Relaxed structures from a DFT study of a Si dangling bond (backed by three N) near the interface of Si3N4 on the polar faces of Al0.25Ga0.75N

They can include metastable forms and reference structures, such as a clean host or a free molecule. Learned potentials proposed many of the starting structures, and made any amorphous part.

A reaction's end (Al20Ga55H24N147Si50), relaxed in r2SCAN:
296
Lattice="11.4786 0 0 -0.4415 11.4701 0 -0.3003 -0.2072 23.7841" pbc="T T T"
H 7.28 10.325 0.019
N 10.203 1.205 0.487
N 0.05 6.636 0.546
N 9.186 4.411 0.694
N 6.999 1.985 0.787
N 3.845 2.718 0.842
N 6.092 5.029 0.779
N 2.131 8.902 0.838
N 10.567 9.685 0.819
N 4.312 11.082 0.777
N 1.642 0.421 0.948
N 0.758 3.523 0.853
N 8.308 7.373 0.918
N 5.249 8.045 0.909
N 3.108 5.809 0.951
N 7.473 10.427 1.006
Ga 8.749 2.501 1.25
Ga 10.145 7.861 1.329
Al 9.254 10.971 1.314
Ga 6.542 0.281 1.424
Ga 3.367 0.895 1.437
Al 0.411 1.681 1.363
Ga 5.697 3.19 1.407
Ga 10.962 4.878 1.408
Ga 7.841 5.575 1.448
Ga 1.798 7.053 1.375
Al 0.845 10.191 1.41
Ga 2.588 4.1 1.46
Al 4.768 6.274 1.455
Ga 6.992 8.636 1.54
Ga 3.907 9.334 1.494
N 9.231 10.942 3.232
N 0.362 1.758 3.276
N 8.795 2.52 3.257
N 10.97 4.851 3.318
N 10.106 7.847 3.29
N 0.865 10.08 3.321
N 6.531 0.211 3.371
N 3.495 0.959 3.384
N 5.667 3.325 3.362
N 2.581 4.06 3.407
N 7.829 5.552 3.37
N 4.829 6.334 3.375
N 1.74 7.117 3.372
N 6.951 8.618 3.448
N 3.901 9.325 3.419
Ga 1.688 0.448 3.918
Ga 10.101 1.246 3.943
Ga 7.002 2.017 3.933
Al 3.046 5.834 3.925
Ga 10.551 9.654 3.927
Ga 3.907 2.758 3.989
Ga 0.809 3.522 3.967
Ga 9.206 4.291 3.953
Al 6.091 5.062 3.975
Ga -0.029 6.615 3.991
Ga 8.336 7.348 3.974
Al 5.22 8.084 4.013
Al 2.14 8.861 3.994
Ga 7.459 10.439 3.967
Ga 4.348 11.148 4.032
N 3 5.85 5.849
N 1.695 0.465 5.891
N 10.099 1.233 5.895
N 6.99 1.963 5.903
N 3.897 2.756 5.93
N 0.777 3.55 5.921
N 9.254 4.306 5.902
N 6.108 5.049 5.859
N -0.029 6.565 5.941
N 8.337 7.366 5.91
N 5.193 8.136 5.891
N 2.166 8.859 5.896
N 10.538 9.658 5.879
N 7.424 10.461 5.919
N 4.371 11.135 5.984
Al 6.55 0.219 6.529
Ga 8.763 2.505 6.512
Ga 5.672 3.265 6.533
Ga 2.571 4.057 6.521
Al 10.984 4.809 6.521
Ga 7.875 5.564 6.496
Ga 4.776 6.326 6.516
Al 1.723 7.102 6.489
Ga 10.114 7.88 6.529
Ga 6.978 8.649 6.502
Al 3.895 9.372 6.521
Ga 0.833 10.151 6.548
Ga 9.213 10.921 6.54
Ga 3.454 0.969 6.56
Ga 0.387 1.743 6.556
N 6.537 0.223 8.433
N 10.991 4.799 8.416
N 7.826 5.561 8.431
N 1.726 7.105 8.378
N 6.945 8.632 8.445
N 3.921 9.336 8.411
N 3.421 1.009 8.522
N 0.418 1.706 8.527
N 8.757 2.51 8.454
N 5.631 3.291 8.491
N 2.611 4.014 8.482
N 4.827 6.323 8.474
N 10.105 7.919 8.47
N 0.846 10.2 8.521
N 9.212 10.921 8.491
Ga 9.199 4.32 9.026
Al 6.106 5.04 9.048
Ga -0.039 6.612 9.022
Ga 8.315 7.367 9.013
Al 5.221 8.098 9.027
Ga 10.087 1.242 9.107
Ga 6.98 2.006 9.091
Al 3.898 2.764 9.098
Ga 0.84 3.523 9.127
Ga 3.02 5.823 9.085
Ga 2.152 8.865 9.11
Ga 7.428 10.415 9.079
Ga 4.308 11.142 9.058
Al 1.718 0.461 9.168
Ga 10.559 9.7 9.188
N 9.191 4.324 10.949
N 6.124 5.011 10.942
N -0.02 6.655 10.942
N 8.341 7.39 10.921
N 5.208 8.096 10.913
N 10.066 1.304 11.05
N 3.9 2.773 10.997
N 2.96 5.851 11.031
N 7.429 10.418 11.039
N 4.259 11.059 10.997
N 1.688 0.464 11.096
N 7.036 1.989 11.063
N 0.812 3.501 11.124
N 2.175 8.816 11.077
N 10.556 9.764 11.207
Ga 10.967 4.879 11.516
Ga 6.463 0.173 11.58
Al 8.785 2.589 11.575
Ga 5.667 3.24 11.629
Ga 7.856 5.63 11.579
Ga 4.778 6.282 11.552
Ga 10.095 7.91 11.602
Ga 6.981 8.605 11.559
Al 3.924 9.279 11.6
Ga 3.479 0.979 11.701
Al 0.348 1.714 11.65
Al 1.665 7.081 11.672
Ga 2.595 4.065 11.767
Ga 9.128 11.034 11.752
Ga 0.939 10.126 11.868
H 0.222 1.506 13.226
H 3.765 1.145 13.287
N 6.076 -0.007 13.406
N 8.947 2.958 13.38
N 10.796 5.218 13.435
N 6.972 8.292 13.447
N 8.066 5.778 13.496
N 4.99 6.124 13.454
N 1.385 7.165 13.542
N 9.982 7.83 13.497
N 4.043 8.712 13.543
N 2.929 4.283 13.639
N 5.552 3.155 13.718
N 9.011 0.005 13.794
N 1.554 9.843 13.813
H 6.522 3.4 13.949
H -0.024 4.544 13.863
Si 9.158 4.583 13.919
H 4.248 9.646 13.938
Si 8.387 7.424 14.006
Si 5.471 7.641 14.03
Si -0.22 6.854 14.116
Si 4.525 4.666 14.198
H 0.411 2.638 14.284
Si 2.371 8.358 14.309
H 9.305 10.976 14.349
Si 5.563 1.334 14.416
Si 6.941 11.193 14.47
Si 8.825 1.729 14.551
N 0.523 3.385 14.983
N 7.234 1.395 15.108
Si 2.138 3.899 15.094
Si 0.864 10.6 15.111
N 1.488 0.8 15.381
N 10.639 10.641 15.544
N 9.245 4.363 15.578
N 3.315 2.727 15.685
N 5.667 7.688 15.737
N 8.446 7.843 15.724
N 4.628 0.455 15.751
N 10.068 1.841 15.777
N 6.58 10.195 15.781
N 4.649 4.828 15.936
N -0.395 6.806 15.869
Si 10.613 3.461 16.034
N 2.792 8.056 15.993
Si -0.133 0.802 16.147
Si 2.988 1.166 16.141
H 9.039 5.119 16.215
N 1.911 5.258 16.211
Si 7.025 8.611 16.294
H 6.858 5.979 16.608
Si 4.35 7.93 16.741
N 1.265 10.016 16.75
Si 4.451 3.332 16.823
Si 9.795 7.583 16.763
Si 5.253 10.87 16.772
H 6.284 2.027 16.923
H 8.056 2.663 17.019
Si 3.38 5.404 17.044
Si 0.481 5.759 17.003
Si -0.382 10.193 17.161
H 7.811 3.22 17.437
N 4.233 9.579 17.381
N 11.081 4.197 17.485
Si 2.496 9.167 17.452
N 5.564 2.322 17.582
N 6.773 5.864 17.603
N 2.564 1.348 17.793
H 6.019 5.239 17.809
N 10.285 8.915 17.808
N -0.155 0.308 17.872
N 3.978 6.712 17.948
N 6.84 0.138 18.031
N 3.433 4.013 18.047
N 9.442 6.426 17.968
N 7.097 8.803 18
H 1.985 0.621 18.186
N 0.638 6.764 18.431
H 8.803 2.161 18.602
Si 8.014 5.947 18.717
Si 7.369 10.381 18.742
Si 2.654 2.722 18.805
Si 5.884 1.276 19.012
Si 10.143 3.872 18.976
N 9.709 2.204 19.06
Si 10.616 6.527 19.242
N 2.116 8.858 19.196
Si 10.386 0.669 19.315
N 8.468 4.435 19.361
N 8.98 10.675 19.387
Si 6.524 8.113 19.538
Si 10.111 9.297 19.512
Si 4.278 6.287 19.673
N 4.979 -0.072 19.82
Si 1.628 7.272 19.796
N 1.306 3.022 19.861
N 3.831 2.3 19.966
N 5.432 4.909 20.014
N 11.011 5.003 19.951
N 7.525 6.869 20.112
N 4.911 7.921 20.103
N 6.412 2.482 20.216
N 2.585 5.864 20.156
N 9.926 7.771 20.192
N 6.647 9.747 20.174
Si 7.155 4.023 20.35
N 2.151 0.32 20.382
Si 1.728 10.064 20.444
Si 1.177 4.662 20.505
N -0.018 9.891 20.455
Si 4.904 3.381 20.603
Si 3.783 0.744 20.659
Si 4.798 9.727 20.658
Si 1.138 1.588 20.944
N 11.01 0.912 21.045
H -0.378 10.691 20.993
Si 8.711 7.377 21.334
N 0.727 7.371 21.424
H 0.184 8.234 21.383
N 3.149 9.868 21.539
Si 7.273 10.091 21.772
N 8.376 0.283 22.028
N 7.35 4.309 22.077
N 0.805 4.832 22.215
N 9.562 6.026 22.224
N 8.227 8.753 22.187
N 4.086 0.943 22.336
N 4.517 3.646 22.265
N 5.543 10.141 22.266
H 7.573 0.822 22.375
Si 9.818 1.254 22.392
N 1.684 2.296 22.421
N 10.123 3.039 22.39
H 5.481 6.138 22.399
Si -0.146 6.242 22.508
Si 8.973 4.407 22.705
Si 5.765 4.749 22.813
Si 4.061 10.823 22.811
Si 3.438 2.413 22.906
Si 0.384 3.353 22.915
H 1.908 8.673 23.601
H 10.208 9.454 23.579
H 7.951 7.326 23.691
H 4.977 7.895 23.673

A reaction's end (Al20Ga55H24N147Si50), relaxed in HSE06:
296
Lattice="11.4786 0 0 -0.4415 11.4701 0 -0.3003 -0.2072 23.7841" pbc="T T T"
H 7.319 10.312 0.019
N 10.204 1.201 0.483
N 0.058 6.631 0.549
N 9.187 4.409 0.697
N 7.001 1.983 0.809
N 3.845 2.714 0.832
N 0.762 3.522 0.84
N 6.089 5.026 0.781
N 2.132 8.901 0.847
N 10.57 9.68 0.833
N 4.317 11.074 0.76
N 8.312 7.37 0.926
N 5.252 8.041 0.919
N 1.644 0.416 0.963
N 3.109 5.806 0.972
N 7.479 10.421 1.009
Ga 8.753 2.498 1.248
Ga 10.149 7.856 1.335
Al 9.258 10.967 1.321
Ga 6.546 0.272 1.417
Ga 3.375 0.889 1.428
Al 0.413 1.679 1.359
Ga 5.695 3.188 1.406
Ga 10.966 4.874 1.401
Ga 7.84 5.572 1.447
Ga 1.798 7.053 1.381
Al 0.844 10.188 1.42
Ga 2.588 4.093 1.457
Al 4.769 6.271 1.463
Ga 6.995 8.634 1.544
Ga 3.91 9.332 1.491
N 9.232 10.938 3.24
N 0.362 1.758 3.275
N 8.797 2.517 3.259
N 10.971 4.847 3.315
N 10.107 7.841 3.298
N 0.865 10.076 3.33
N 6.532 0.205 3.369
N 3.5 0.955 3.379
N 5.666 3.322 3.363
N 2.58 4.054 3.406
N 7.83 5.548 3.372
N 4.831 6.331 3.382
N 1.738 7.114 3.377
N 3.902 9.323 3.419
N 6.953 8.615 3.454
Ga 1.692 0.447 3.909
Ga 10.102 1.243 3.942
Ga 7.003 2.012 3.926
Al 3.046 5.83 3.919
Ga 10.551 9.648 3.93
Ga 3.907 2.754 3.987
Ga 0.808 3.521 3.965
Ga 9.207 4.288 3.951
Al 6.093 5.057 3.977
Ga -0.029 6.609 3.994
Ga 8.334 7.343 3.977
Al 5.22 8.082 4.014
Al 2.144 8.856 3.996
Ga 7.457 10.436 3.968
Ga 4.35 11.144 4.031
N 3 5.844 5.848
N 1.695 0.462 5.887
N 10.098 1.229 5.895
N 6.989 1.959 5.901
N 3.896 2.751 5.93
N 0.775 3.545 5.921
N 9.253 4.302 5.903
N 6.108 5.045 5.862
N -0.031 6.561 5.944
N 8.336 7.362 5.915
N 5.193 8.132 5.894
N 2.166 8.855 5.898
N 10.537 9.653 5.883
N 7.423 10.457 5.921
N 4.37 11.131 5.984
Al 6.548 0.215 6.528
Ga 8.762 2.501 6.509
Ga 5.669 3.26 6.529
Ga 2.57 4.053 6.516
Al 10.983 4.804 6.521
Ga 7.874 5.56 6.496
Ga 4.774 6.322 6.511
Al 1.723 7.097 6.486
Ga 10.113 7.876 6.53
Ga 6.976 8.646 6.502
Al 3.895 9.367 6.52
Ga 0.833 10.149 6.543
Ga 9.211 10.918 6.54
Ga 3.453 0.965 6.557
Ga 0.386 1.738 6.551
N 6.534 0.219 8.434
N 10.988 4.794 8.418
N 7.824 5.556 8.434
N 1.725 7.1 8.377
N 6.942 8.628 8.447
N 3.919 9.331 8.411
N 3.419 1.003 8.52
N 0.413 1.7 8.524
N 8.755 2.506 8.453
N 5.628 3.287 8.488
N 2.608 4.011 8.478
N 4.824 6.319 8.473
N 10.102 7.914 8.473
N 0.844 10.193 8.518
N 9.208 10.917 8.493
Ga 9.195 4.313 9.026
Al 6.102 5.037 9.046
Ga -0.04 6.608 9.017
Ga 8.31 7.363 9.012
Al 5.219 8.093 9.024
Ga 10.084 1.238 9.102
Ga 6.977 2.002 9.084
Al 3.893 2.76 9.092
Ga 0.839 3.516 9.118
Ga 3.018 5.819 9.083
Ga 2.151 8.86 9.107
Ga 7.423 10.41 9.079
Ga 4.306 11.136 9.055
Al 1.714 0.455 9.161
Ga 10.557 9.696 9.184
N 6.12 5.007 10.942
N -0.022 6.649 10.941
N 8.336 7.385 10.922
N 5.204 8.09 10.914
N 10.058 1.299 11.048
N 3.893 2.768 10.993
N 9.19 4.318 10.954
N 2.957 5.847 11.032
N 7.421 10.414 11.044
N 4.256 11.051 10.996
N 1.68 0.455 11.087
N 7.03 1.987 11.057
N 0.81 3.497 11.113
N 2.172 8.811 11.078
N 10.55 9.759 11.205
Ga 10.969 4.873 11.507
Ga 6.455 0.173 11.579
Al 0.345 1.71 11.636
Al 8.776 2.583 11.571
Ga 5.658 3.234 11.615
Ga 7.852 5.626 11.576
Ga 4.774 6.279 11.552
Ga 10.093 7.903 11.596
Ga 6.974 8.598 11.56
Al 3.92 9.27 11.598
Ga 3.469 0.97 11.694
Al 1.661 7.077 11.675
Ga 9.123 11.029 11.742
Ga 2.589 4.059 11.758
Ga 0.934 10.121 11.864
H 0.222 1.507 13.214
H 3.714 1.134 13.282
N 6.068 0.031 13.407
N 8.927 2.95 13.384
N 10.806 5.207 13.436
N 6.965 8.272 13.447
N 8.076 5.768 13.494
N 4.994 6.108 13.455
N 1.377 7.163 13.549
N 9.98 7.817 13.488
N 2.911 4.286 13.636
N 4.048 8.694 13.557
N 5.538 3.148 13.719
N 8.997 0.006 13.802
N 1.552 9.836 13.815
H 6.508 3.401 13.932
H -0.017 4.537 13.864
Si 9.173 4.57 13.89
H 4.254 9.627 13.947
Si 8.386 7.416 14.002
Si 5.476 7.618 14.046
Si -0.228 6.85 14.118
Si 4.504 4.655 14.186
H 0.432 2.628 14.294
Si 2.369 8.355 14.311
Si 5.571 1.356 14.435
H 9.286 10.977 14.358
Si 6.923 11.209 14.472
Si 8.824 1.717 14.552
N 0.535 3.374 14.992
N 7.235 1.408 15.125
Si 2.14 3.909 15.103
Si 0.865 10.596 15.113
N 1.489 0.797 15.373
N 10.643 10.646 15.546
N 9.269 4.382 15.571
N 3.315 2.726 15.671
N 8.449 7.869 15.703
N 4.639 0.487 15.768
N 10.07 1.842 15.761
N 5.694 7.644 15.768
N 6.542 10.195 15.757
N 4.618 4.826 15.92
N -0.431 6.791 15.874
Si 10.623 3.444 16.027
H 9.38 5.268 16.05
N 2.793 8.052 15.995
Si -0.13 0.806 16.137
Si 2.987 1.167 16.131
N 1.894 5.254 16.234
Si 7.034 8.634 16.281
H 7.824 4.594 16.58
H 6.457 5.542 16.569
Si 4.355 7.932 16.741
N 1.267 10.023 16.749
Si 4.447 3.322 16.809
Si 9.769 7.604 16.775
Si 5.256 10.878 16.782
H 6.363 2.056 16.904
Si 3.374 5.396 17.05
Si 0.455 5.757 17.015
N 7.104 5.032 17.171
Si -0.38 10.211 17.169
Si 2.494 9.161 17.446
N 4.228 9.579 17.366
N 11.047 4.209 17.474
N 5.659 2.401 17.561
H 6.58 4.245 17.563
N 2.579 1.353 17.781
N 10.284 8.931 17.808
N -0.152 0.338 17.862
N 3.998 6.7 17.93
N 6.826 0.15 18.03
N 3.449 4 18.04
N 9.325 6.461 17.965
N 7.142 8.859 17.974
H 2.049 0.606 18.201
H 6.449 6.75 18.316
N 0.563 6.762 18.433
Si 7.823 5.975 18.654
Si 2.669 2.717 18.805
Si 7.363 10.395 18.75
Si 10.059 3.902 18.933
Si 5.877 1.3 19.014
N 9.655 2.224 19.001
H 8.653 2.196 19.147
Si 10.52 6.524 19.232
N 2.1 8.843 19.177
Si 10.372 0.696 19.291
N 8.396 4.46 19.319
N 8.98 10.702 19.381
Si 6.547 8.027 19.465
Si 10.105 9.315 19.514
Si 4.27 6.304 19.657
N 4.999 -0.071 19.811
N 1.322 3.028 19.849
Si 1.579 7.268 19.781
N 3.866 2.275 19.938
N 10.952 4.997 19.932
N 5.428 4.914 20.006
N 2.553 5.867 20.107
N 4.914 7.924 20.078
N 6.425 2.506 20.217
N 7.553 6.85 20.202
N 9.921 7.794 20.198
N 6.659 9.706 20.162
N 2.155 0.324 20.361
Si 7.13 4.082 20.364
N -0.012 9.906 20.439
Si 1.734 10.062 20.425
Si 1.137 4.668 20.47
Si 4.91 3.376 20.599
Si 4.836 9.705 20.637
Si 3.792 0.719 20.655
Si 1.14 1.594 20.925
N 11.006 0.929 21.025
H -0.364 10.713 20.967
N 0.714 7.37 21.418
Si 8.721 7.391 21.36
H 0.16 8.224 21.37
N 3.164 9.886 21.504
Si 7.287 10.078 21.753
N 8.382 0.284 22.013
N 7.345 4.323 22.09
N 0.792 4.827 22.187
N 9.573 6.03 22.243
N 8.262 8.777 22.218
H 7.575 0.822 22.342
N 4.085 0.939 22.329
N 4.513 3.642 22.256
N 5.555 10.137 22.25
Si 9.819 1.252 22.388
N 1.683 2.293 22.408
N 10.116 3.036 22.394
H 5.451 6.131 22.398
Si -0.147 6.237 22.504
Si 8.974 4.414 22.71
Si 5.756 4.749 22.815
Si 4.074 10.817 22.788
Si 3.435 2.407 22.896
Si 0.38 3.349 22.9
H 1.898 8.677 23.611
H 10.197 9.451 23.595
H 7.959 7.33 23.702
H 4.982 7.883 23.683

A reaction's end (Al20Ga55H24N147Si50), relaxed in HSE06:
296
Lattice="11.4786 0 0 -0.4415 11.4701 0 -0.3003 -0.2072 23.7841" pbc="T T T"
H 7.314 10.32 0.025
N 10.199 1.208 0.49
N 0.053 6.638 0.555
N 9.182 4.416 0.703
N 6.995 1.99 0.815
N 3.84 2.722 0.838
N 0.757 3.53 0.847
N 6.083 5.034 0.787
N 10.565 9.688 0.839
N 4.312 11.081 0.766
N 8.307 7.378 0.932
N 5.247 8.048 0.925
N 2.127 8.908 0.853
N 1.639 0.424 0.969
N 3.103 5.814 0.978
N 7.474 10.429 1.015
Ga 8.748 2.506 1.254
Ga 10.144 7.864 1.341
Al 9.253 10.975 1.328
Ga 6.541 0.28 1.423
Ga 3.369 0.897 1.434
Al 0.407 1.687 1.365
Ga 5.69 3.196 1.412
Ga 10.961 4.882 1.407
Ga 1.793 7.061 1.387
Al 0.839 10.196 1.426
Ga 2.583 4.1 1.463
Ga 7.835 5.58 1.453
Al 4.764 6.279 1.469
Ga 3.905 9.34 1.498
Ga 6.99 8.641 1.551
N 9.227 10.946 3.246
N 0.357 1.765 3.281
N 8.792 2.524 3.265
N 10.966 4.855 3.321
N 10.101 7.848 3.304
N 0.86 10.083 3.336
N 6.526 0.213 3.375
N 3.495 0.963 3.385
N 5.661 3.329 3.369
N 2.575 4.061 3.412
N 7.825 5.555 3.378
N 4.826 6.339 3.388
N 1.733 7.122 3.384
N 3.897 9.331 3.425
N 6.948 8.622 3.46
Ga 1.687 0.454 3.915
Ga 10.097 1.25 3.948
Ga 6.998 2.02 3.932
Al 3.04 5.837 3.925
Ga 10.546 9.655 3.936
Ga 3.902 2.761 3.993
Ga 0.803 3.529 3.971
Ga 9.202 4.295 3.957
Al 6.087 5.064 3.983
Ga -0.034 6.617 4
Ga 8.329 7.351 3.983
Al 5.215 8.089 4.02
Al 2.139 8.864 4.002
Ga 7.452 10.444 3.974
Ga 4.345 11.152 4.037
N 1.69 0.469 5.893
N 10.092 1.236 5.902
N 6.984 1.967 5.907
N 3.89 2.759 5.936
N 0.77 3.553 5.927
N 9.247 4.31 5.909
N 6.103 5.052 5.869
N 2.995 5.852 5.854
N 8.33 7.37 5.921
N 5.188 8.139 5.9
N 2.16 8.862 5.904
N 10.531 9.661 5.889
N 7.418 10.464 5.928
N -0.036 6.568 5.951
N 4.364 11.139 5.99
Al 6.543 0.222 6.534
Ga 8.757 2.508 6.515
Ga 5.664 3.267 6.535
Ga 2.565 4.061 6.522
Al 10.978 4.811 6.527
Ga 7.869 5.567 6.502
Ga 4.769 6.33 6.518
Al 1.718 7.104 6.493
Ga 10.108 7.883 6.537
Ga 6.971 8.654 6.508
Al 3.89 9.374 6.526
Ga 0.827 10.156 6.549
Ga 9.206 10.926 6.546
Ga 3.447 0.973 6.563
Ga 0.381 1.745 6.557
N 6.529 0.226 8.44
N 10.982 4.801 8.424
N 7.819 5.564 8.44
N 1.72 7.107 8.384
N 3.914 9.339 8.417
N 3.414 1.01 8.526
N 0.408 1.708 8.53
N 8.749 2.513 8.459
N 5.623 3.295 8.495
N 2.603 4.019 8.484
N 4.819 6.326 8.479
N 10.097 7.921 8.479
N 6.937 8.636 8.454
N 0.839 10.2 8.524
N 9.203 10.924 8.5
Ga 9.19 4.321 9.032
Ga -0.045 6.615 9.023
Ga 8.305 7.37 9.018
Al 5.214 8.1 9.03
Ga 10.078 1.246 9.108
Ga 6.972 2.01 9.09
Al 3.888 2.767 9.098
Ga 0.834 3.524 9.124
Al 6.097 5.044 9.052
Ga 3.013 5.827 9.09
Ga 2.146 8.868 9.113
Ga 7.418 10.418 9.085
Ga 4.301 11.144 9.062
Al 1.709 0.463 9.167
Ga 10.552 9.704 9.191
N 6.114 5.014 10.948
N -0.027 6.657 10.947
N 8.331 7.393 10.928
N 5.198 8.097 10.92
N 3.888 2.775 10.999
N 9.185 4.326 10.96
N 2.952 5.855 11.038
N 4.25 11.058 11.002
N 1.675 0.462 11.093
N 10.053 1.307 11.054
N 7.024 1.994 11.063
N 0.804 3.505 11.12
N 2.167 8.818 11.084
N 7.416 10.422 11.051
N 10.545 9.766 11.212
Ga 10.964 4.88 11.514
Ga 6.45 0.181 11.585
Al 0.339 1.718 11.642
Al 8.771 2.59 11.578
Ga 5.652 3.241 11.621
Ga 7.846 5.633 11.582
Ga 4.769 6.286 11.558
Ga 10.087 7.91 11.602
Ga 6.969 8.606 11.567
Al 3.915 9.278 11.605
Ga 3.463 0.977 11.7
Al 1.656 7.084 11.681
Ga 9.118 11.036 11.748
Ga 2.584 4.067 11.764
Ga 0.929 10.128 11.87
H 0.217 1.515 13.22
H 3.708 1.141 13.288
N 6.063 0.039 13.414
N 8.922 2.957 13.39
N 10.8 5.215 13.442
N 8.071 5.775 13.5
N 4.989 6.116 13.461
N 9.975 7.824 13.494
N 6.96 8.28 13.454
N 2.906 4.294 13.642
N 1.372 7.171 13.555
N 4.043 8.702 13.564
N 5.533 3.155 13.726
N 8.992 0.013 13.808
N 1.546 9.844 13.821
H 6.503 3.409 13.938
H -0.022 4.545 13.87
Si 9.168 4.577 13.897
Si 8.381 7.424 14.008
H 4.248 9.635 13.953
Si -0.233 6.858 14.124
Si 5.471 7.625 14.052
Si 4.499 4.663 14.193
H 0.426 2.636 14.301
Si 2.364 8.363 14.318
Si 5.567 1.364 14.442
H 9.281 10.984 14.364
Si 6.918 11.217 14.478
Si 8.819 1.724 14.558
N 0.53 3.381 14.998
N 7.23 1.415 15.132
Si 2.135 3.917 15.109
Si 0.859 10.603 15.119
N 1.484 0.805 15.379
N 9.264 4.389 15.578
N 10.637 10.653 15.553
N 3.31 2.733 15.678
N 8.444 7.876 15.71
N 4.634 0.494 15.775
N 10.065 1.849 15.767
N 5.689 7.652 15.774
N 6.537 10.203 15.763
N 4.613 4.833 15.926
N -0.436 6.798 15.88
Si 10.618 3.452 16.033
N 2.788 8.059 16.002
Si -0.135 0.813 16.143
Si 2.982 1.174 16.138
H 9.376 5.276 16.056
N 1.889 5.262 16.24
Si 7.029 8.641 16.287
H 7.819 4.604 16.586
H 6.45 5.551 16.575
Si 4.35 7.94 16.748
Si 4.442 3.33 16.815
Si 9.764 7.612 16.782
N 1.262 10.031 16.755
Si 5.25 10.886 16.789
H 6.358 2.063 16.91
Si 0.45 5.765 17.021
Si 3.369 5.404 17.056
N 7.098 5.041 17.178
Si -0.385 10.218 17.176
N 4.223 9.586 17.372
N 11.043 4.217 17.481
Si 2.488 9.168 17.452
N 5.654 2.409 17.568
H 6.575 4.254 17.569
N 2.574 1.361 17.787
N 10.279 8.939 17.815
N -0.157 0.345 17.869
N 3.993 6.707 17.936
N 6.821 0.158 18.036
N 3.444 4.007 18.046
N 9.32 6.468 17.971
N 7.137 8.866 17.98
H 2.045 0.613 18.208
H 6.444 6.758 18.323
N 0.558 6.77 18.439
Si 7.818 5.983 18.661
Si 2.663 2.724 18.811
Si 7.358 10.403 18.757
Si 10.054 3.909 18.94
Si 5.872 1.307 19.02
N 9.651 2.232 19.007
H 8.648 2.203 19.149
Si 10.515 6.532 19.239
N 2.095 8.851 19.183
Si 10.367 0.703 19.298
N 8.391 4.467 19.325
N 8.975 10.709 19.387
Si 6.542 8.035 19.471
Si 10.1 9.322 19.52
Si 4.265 6.312 19.663
N 4.994 -0.063 19.818
Si 1.574 7.275 19.788
N 3.861 2.283 19.944
N 1.316 3.036 19.855
N 10.947 5.005 19.939
N 5.423 4.921 20.012
N 2.548 5.875 20.113
N 4.909 7.931 20.085
N 6.419 2.513 20.223
N 7.548 6.858 20.208
N 9.916 7.802 20.205
N 6.654 9.713 20.168
N 2.15 0.332 20.367
Si 7.125 4.089 20.37
N -0.017 9.914 20.446
Si 1.728 10.07 20.431
Si 1.131 4.676 20.476
Si 4.904 3.383 20.605
Si 4.83 9.713 20.643
Si 3.787 0.726 20.661
Si 1.135 1.602 20.931
N 11.001 0.937 21.031
H -0.369 10.721 20.974
N 0.709 7.378 21.424
Si 8.716 7.399 21.366
H 0.155 8.232 21.376
N 3.159 9.894 21.51
Si 7.282 10.086 21.759
N 8.377 0.292 22.019
N 7.341 4.33 22.096
N 0.787 4.834 22.194
N 9.567 6.038 22.25
N 8.257 8.785 22.224
H 7.569 0.83 22.345
N 4.08 0.946 22.336
N 4.508 3.649 22.262
N 5.55 10.144 22.257
Si 9.814 1.259 22.394
N 1.677 2.3 22.414
N 10.111 3.043 22.4
H 5.447 6.139 22.405
Si -0.152 6.245 22.511
Si 8.969 4.421 22.716
Si 5.751 4.756 22.821
Si 4.069 10.825 22.795
Si 3.43 2.414 22.902
Si 0.375 3.357 22.906
H 1.893 8.685 23.617
H 10.192 9.459 23.601
H 7.954 7.338 23.708
H 4.977 7.89 23.69
